Computed values

Task: estimate the r2SCAN+rVV10 result for the reaction Mg* + Cl* + iPrOH(g) → Mg(OiPr)* + HCl(g) at a top Mg atom (originally bonded to 5 Cl) on MgCl2(10-14) (1.56 nm² cell) (remark: not checked against measurements).
Answer: reaction energy of the ligand uptake step 0.34 eV

Q: What does ωB97M-V//r2SCAN+rVV10 give for the reaction Al(NMe2)* + F* + Ga(NMe2)3(g) → Al(NMe2)2* + GaF(NMe2)2(g) at a top Al atom (originally bonded to 2 O and 2 F) on amorphous Al2O3 with 7.2×10¹⁴ F atoms/cm² (surface area of 1.11 nm² per cell) (remark: not checked against measurements; a state may be metastable; one patch of a glass that a learned potential made; the surface is metastable, as it has a lower form)?
A: The reaction energy of the ligand uptake step is 0.51 eV.

Task: estimate the HSE06-D3(BJ)//r2SCAN+rVV10 result for the reaction La(Me2amd)2* + F* + H(Me2amd)(g) → La(Me2amd)3* + HF(g) (Me2amd = N,N'-dimethylacetamidinate) at a top La atom (originally bonded to 9 F) on (0001) surface of LaF3 (surface area of 1.33 nm² per cell) (remark: not checked against measurements; a state may be metastable; crowded by its periodic images).
Answer: reaction energy of the ligand uptake step 1.98 eV

Task: estimate the r2SCAN+rVV10 result for the reaction Pb* + F* + Sn(acac)2(g) → Pb(acac)* + SnF(acac)(g) at a top Pb atom (originally bonded to 7 F) on β-phase PbF2(111) (surface area of 1.35 nm² per cell) (remark: not checked against measurements).
Answer: reaction energy of the ligand uptake step -0.35 eV

Q: What does RPBE//r2SCAN+rVV10 give for the reaction Hf* + Hhfac(g) → Hf(hfac)* + H* (on O) at a top Hf atom (originally bonded to 5 O) on amorphous HfO2 with an unpassivated surface (surface area of 1.19 nm² per cell) (remark: not checked against measurements; one patch of a glass that a learned potential made)?
A: The reaction energy of the ligand uptake step is -1.66 eV.

Task: estimate the rev-vdW-DF2//r2SCAN+rVV10 result for the reaction HfCl2* + F* + HCl(g) → HfCl3* + HF(g) at a top Hf atom (originally bonded to already come out onto the surface, 6.3 Å from its site, and has 6 F) on fluorinated m-HfO2(-111) with 18.3 F/nm² (1.31 nm² supercell with the surface rebuilt) (remark: not checked against measurements; the surface has many rebuilt forms, and lower ones may exist; the surface is metastable, as it has a lower form).
Answer: reaction energy of the ligand uptake step 0.27 eV

Q: What does rev-vdW-DF2//r2SCAN+rVV10 give for the reaction Zr* + NH3(g) → Zr(NH3)* at a top Zr atom (originally bonded to 6 F) on β-phase ZrF4(100) (surface area of 1.54 nm² per cell) (remark: not checked against measurements)?
A: The reaction energy of the ligand uptake step is -1.41 eV.

Task: estimate the ωB97M-V//r2SCAN+rVV10 result for the reaction Hf* + F* + CH4(g) → Hf(CH3)* + HF(g) at a top Hf atom (originally bonded to 6 F) on (100) surface of HfF4 (surface area of 1.52 nm² per cell) (remark: not checked against measurements).
Answer: reaction energy of the ligand uptake step 2.26 eV

Q: What does r2SCAN+rVV10 give for the reaction Al(hfac)* + F* + Hhfac(g) → Al(hfac)2* + HF(g) at the added Al atom (originally bonded to 5 F) on α-AlF3(01-12) with an added AlF3 monomer (surface area of 1.92 nm² per cell) (remark: not checked against measurements; a state may be metastable; crowded by its periodic images)?
A: The reaction energy of the ligand uptake step is -0.90 eV.

Task: estimate the r2SCAN+rVV10 result for the reaction In(acac)* + F* + Sn(acac)2(g) → In(acac)2* + SnF(acac)(g) at a top In atom (originally bonded to 3 O and 3 F) on fluorinated bixbyite In2O3(111), with 3.4 F per nm² (1.78 nm² cell) (remark: not checked against measurements; a state may be metastable).
Answer: reaction energy of the ligand uptake step -0.01 eV

Q: What does RPBE//r2SCAN+rVV10 give for the reaction Y(NMe2)2* + F* + Ga(NMe2)3(g) → Y(NMe2)3* + GaF(NMe2)2(g) at a top Y atom (originally bonded to 8 F) on (010) surface of YF3 (surface area of 1.66 nm² per cell) (remark: not checked against measurements; a state may be metastable)?
A: The reaction energy of the ligand uptake step is 2.92 eV.

Task: estimate the rev-vdW-DF2//r2SCAN+rVV10 result for the reaction Ga(NH3)* + NH3(g) → Ga(NH3)2* at a top Ga atom (originally bonded to 3 F and 2 O) on fluorinated β-Ga2O3(010), with 11.6 F per nm² (1.37 nm² cell) (remark: not checked against measurements; a state may be metastable; the surface is metastable, as it has a lower form).
Answer: reaction energy of the ligand uptake step -0.23 eV

Q: What does ωB97M-V//r2SCAN+rVV10 give for the reaction ZrI* + F* + SiI4(g) → ZrI2* + SiFI3(g) at a top Zr atom (originally bonded to 6 F) on β-ZrF4(100) (1.54 nm² cell) (remark: not checked against measurements)?
A: The reaction energy of the ligand uptake step is -0.20 eV.

Q: What does RPBE//r2SCAN+rVV10 give for the reaction Zr* + HCOOH(g) → Zr(HCOO)* + H* (on O) at a top Zr atom (originally bonded to 6 O) on clean monoclinic ZrO2(-111) surface (surface area of 1.33 nm² per cell) (remark: not checked against measurements)?
A: The reaction energy of the ligand uptake step is -1.47 eV.

Q: What does r2SCAN+rVV10 give for the reaction Ti* + Htfac(g) → Ti(tfac)* + H* (on O) (tfac = trifluoroacetylacetonate) at a top Ti atom (originally bonded to 5 O) on uncovered (110) surface of TiO2 in the rutile structure (surface area of 1.15 nm² per cell) (remark: not checked against measurements; sensitive to the slab's thickness)?
A: The reaction energy of the ligand uptake step is -2.20 eV.

Task: estimate the HSE06-D3(BJ)//r2SCAN+rVV10 result for the reaction Al(NMe2)2* + F* + HNMe2(g) → Al(NMe2)3* + HF(g) at a top Al atom (originally bonded to 4 F and 2 O) on AlOF in the amorphous phase (1.39 nm² supercell with the surface rebuilt) (remark: not checked against measurements; a state may be metastable; one site of one small amorphous model).
Answer: reaction energy of the ligand uptake step 2.98 eV

Task: estimate the ωB97M-V//r2SCAN+rVV10 result for the reaction Zn* + F* + HCOOH(g) → Zn(HCOO)* + HF(g) at a top Zn atom (originally bonded to 4 F and 1 O) on fluorinated hexagonal wurtzite (P6_3mc) ZnO(10-10) with 11.9 F/nm² (surface area of 1.34 nm² per cell) (remark: not checked against measurements; the surface is metastable, as it has a lower form).
Answer: reaction energy of the ligand uptake step -0.24 eV

Task: estimate the r2SCAN+rVV10 result for the reaction Ga* + F* + CH4(g) → Ga(CH3)* + HF(g) at a top Ga atom (originally bonded to 3 N and 3 F) on GaN(0001), with three F for every four top Ga atoms (1.40 nm² cell) (remark: not checked against measurements; the polar slab has an unscreened field).
Answer: reaction energy of the ligand uptake step 1.02 eV

Q: What does r2SCAN+rVV10 give for the reaction Rh* + Hacac(g) → Rh(acac)* + 0.5 H2(g) at the added Rh atom (originally bonded to 3 Rh) on Rh(111) with an adatom (surface area of 1.55 nm² per cell) (remark: not checked against measurements; r2SCAN+rVV10's magnetism here may be an artefact)?
A: The reaction energy of the ligand uptake step is -1.72 eV.

Q: What does rev-vdW-DF2//r2SCAN+rVV10 give for the reaction Ni* + Cl* + NH3(g) → Ni(NH2)* + HCl(g) at a top Ni atom (originally bonded to 5 Cl) on NiCl2(10-14) (1.44 nm² cell) (remark: not checked against measurements; its electronic state is in doubt)?
A: The reaction energy of the ligand uptake step is 0.68 eV.

Task: estimate the RPBE//r2SCAN+rVV10 result for the reaction Y(acac)* + F* + Sn(acac)2(g) → Y(acac)2* + SnF(acac)(g) at a top Y atom (originally bonded to 3 O and 3 F) on fluorinated bixbyite Y2O3(111), with 3.1 F per nm² (1.94 nm² cell) (remark: not checked against measurements; a state may be metastable).
Answer: reaction energy of the ligand uptake step 0.91 eV

Task: estimate the ωB97M-V//r2SCAN+rVV10 result for the reaction Mg* + CH3SH(g) → Mg(SCH3)* + H* (on O) at a top Mg atom (originally bonded to 5 O) on bare MgO(100) (1.41 nm² cell) (remark: not checked against measurements).
Answer: reaction energy of the ligand uptake step -0.43 eV

Q: What does rev-vdW-DF2//r2SCAN+rVV10 give for the reaction Mg* + F* + HBr(g) → MgBr* + HF(g) at a top Mg atom (originally bonded to 5 F) on MgF2(110) (1.58 nm² cell) (remark: not checked against measurements; a state may be metastable)?
A: The reaction energy of the ligand uptake step is 1.04 eV.

Task: estimate the ωB97M-V//r2SCAN+rVV10 result for the reaction Ag(NH3)* + NH3(g) → Ag(NH3)2* at a top Ag atom (originally bonded to 4 Cl) on (100) surface of AgCl (surface area of 1.81 nm² per cell) (remark: not checked against measurements; a state is an ion pair, not a neutral adsorbed molecule; a state may be metastable; the whole slab distorted, so it may not be the real surface).
Answer: reaction energy of the ligand uptake step -0.55 eV

Q: What does RPBE//r2SCAN+rVV10 give for the reaction Ca* + F* + Sn(acac)2(g) → Ca(acac)* + SnF(acac)(g) at a top Ca atom (originally bonded to 7 F) on (111) surface of CaF2 (surface area of 1.52 nm² per cell) (remark: not checked against measurements)?
A: The reaction energy of the ligand uptake step is 0.49 eV.

Q: What does r2SCAN+rVV10 give for the reaction SnH* + F* + SiH4(g) → SnH2* + SiH3F(g) at a top Sn atom (originally bonded to 5 O and 1 F) on fluorinated rutile SnO2(110) (9.3 F/nm²) (surface area of 1.29 nm² per cell) (remark: not checked against measurements; a state may be metastable; sensitive to the slab's thickness)?
A: The reaction energy of the ligand uptake step is 1.42 eV.

Q: What does RPBE//r2SCAN+rVV10 give for the reaction Ga(hfac)2* + F* + Hhfac(g) → Ga(hfac)3* + HF(g) at the added Ga atom (originally bonded to 6 F) on (01-12) surface of GaF3 with one extra GaF3 unit (surface area of 2.01 nm² per cell) (remark: not checked against measurements; a state may be metastable)?
A: The reaction energy of the ligand uptake step is 2.11 eV.

Q: What does RPBE//r2SCAN+rVV10 give for the reaction Si* + F* + HCOOH(g) → Si(HCOO)* + HF(g) at a top Si atom (originally bonded to 3 O and 1 F) on amorphous SiO2 with 4.1×10¹⁴ F atoms/cm² (surface area of 1.45 nm² per cell) (remark: not checked against measurements; a state may be metastable; one patch of a glass that a learned potential made)?
A: The reaction energy of the ligand uptake step is 0.74 eV.